Computed values

isolated La atom dissolved in bond-switching-generated amorphous SiO2 of standard density, charge +2, Fermi level at mid-gap, mean over cells' lowest sites by DD-PBE0 on r2SCAN geometries (remark: not checked against measurements; the glass is a bond-switching model) => solution energy relative to a free lanthanum atom -5.71 eV
tetragonal Nb4N3 in I4/mmm, #139, nitrogen-site iron, the lowest of the inequivalent sites, rich limits set by the pure elements or spontaneous vacancies, ignoring other compounds by PBEsol on r2SCAN geometries (remark: not checked against measurements) => solution energy of Fe under Nb-rich conditions, relative to bulk Fe 2.86 eV, solution energy of Fe under N-rich conditions, relative to bulk Fe 5.57 eV
excess Al atom dissolved in P-doped SiO2 glass with P:Si of 1:8, charge +2, Fermi level at mid-gap, mean over cells' lowest sites by r2SCAN (remark: not checked against measurements; the glass is a bond-switching model) => solution energy referenced to bulk Al 1.15 eV
trigonal W2C in P-31m, #162, tungsten-site calcium, rich limits set by the pure elements or spontaneous vacancies, ignoring other compounds by PBEsol on r2SCAN geometries (remark: not checked against measurements) => solution energy of Ca under W-rich conditions, relative to bulk Ca 1.18 eV, solution energy of Ca under C-rich conditions, relative to bulk Ca 1.07 eV
cubic ZrC in Fm-3m, #225, carbon-site platinum, rich limits set by the pure elements or spontaneous vacancies, ignoring other compounds by optB86b-vdW on r2SCAN geometries (remark: not checked against measurements) => solution energy of Pt under Zr-rich conditions, relative to bulk Pt 2.21 eV, solution energy of Pt under C-rich conditions, relative to bulk Pt 3.40 eV
interstitial metal atom, Pd, in a-SiN:H with hydrogen concentration of 20 at.%, charge 0, mean over cells' lowest sites by r2SCAN (remark: not checked against measurements; the glass is a bond-switching model; the guest binds to a flaw of the glass in some cells) => solution energy referenced to bulk Pd 1.09 eV, solution energy relative to a free palladium atom -3.00 eV
TaN in P-62m, Au on Ta's site, the lowest of the inequivalent sites, rich limits set by the pure elements or spontaneous vacancies, ignoring other compounds by optB86b-vdW on r2SCAN geometries (remark: not checked against measurements; may not be converged with the cell's size) => solution energy of Au under Ta-rich conditions, relative to bulk Au 4.97 eV, solution energy of Au under N-rich conditions, relative to bulk Au 2.29 eV
NbC in Fm-3m, N trapped at a vacancy of C, N next to 6 Nb, including the vacancy's formation, N taken from NH3 with release of H2, removed C referred to the pure element by RPBE on rescaled r2SCAN geometries (remark: not checked against measurements; the defect's cell may have distorted, which slightly raises its energy) => E_sol (no ZPE) 0.40 eV, heat of solution with the ZPE correction calculated in r2SCAN -0.03 eV
hexagonal NbB2 in P6/mmm, #191, niobium-site platinum by PBEsol on r2SCAN geometries (remark: not checked against measurements) => dissolution energy of Pt with elemental bulk Pt and Nb as reference states 3.89 eV
AuAl2 in Fm-3m, Cu on Au's site, rich limits set by the pure elements or spontaneous vacancies, ignoring other compounds by PBEsol on r2SCAN geometries (remark: not checked against measurements) => solution energy of Cu under Au-rich conditions, relative to bulk Cu 0.90 eV, solution energy of Cu under Al-rich conditions, relative to bulk Cu -0.46 eV
tetragonal W2N in I41/amd, #141, tungsten-site hafnium by RPBE on r2SCAN geometries (remark: not checked against measurements; the host's order may not be its lowest) => dissolution energy of Hf with elemental bulk Hf and W as reference states -2.14 eV
V2AlC in P63/mmc, Hf on Al's site by PBEsol on r2SCAN geometries (remark: not checked against measurements) => dissolution energy of Hf with elemental bulk Hf and Al as reference states 0.95 eV